Computed values

- trigonal copper bismuth sulfide CuBiS2 (space group P3m1): rSCAN N(E) within ~0.2 eV of E_F 0.535 states/eV per atom, Fermi-surface average of v_F 3.875 10⁵ m/s
- cubic Ga4As3N (space group P-43m): DFT-r2SCAN (remark: doubtful) N(E) within ~0.2 eV of E_F 0.046 states/eV per atom
- rhombohedral tantalum disulphide (space group R-3m): r²SCAN+rVV10 N(E) within ~0.2 eV of E_F 0.492 states/eV per atom, Fermi-surface average of v_F 5.363 10⁵ m/s
- hexagonal tungsten molybdenum nitride WMoN2 (space group P-6m2), +2% biaxial (0001) strain at constant perpendicular cell length: BLYP N(E) within ~0.2 eV of E_F 0.645 states/eV per atom, Fermi-surface average of v_F 5.324 10⁵ m/s, energy relative to the unstrained structure 17.03 meV atom⁻¹, mean in-plane stress (negative in compression) 12.90 GPa
- Na2ZnGe (space group Cmcm), +2.4% shear strain between [010] and [100]: WC (remark: doubtful) N(E) within ~0.2 eV of E_F 0.088 states/eV per atom
- orthorhombic ZnSrOTe (space group Cmcm), in the SrNiOTe lattice: DFT-PBEsol N(E) within ~0.2 eV of E_F 0.196 states/eV per atom
- orthorhombic SbB3N4 (space group Pmm2), in the AlB3N4 lattice: rev-vdW-DF2 N(E) within ~0.2 eV of E_F 0.310 states/eV per atom
- TaGa (space group P4/mmm): DFT-PBE N(E) within ~0.2 eV of E_F 0.423 states/eV per atom, Fermi-surface average of v_F 6.254 10⁵ m/s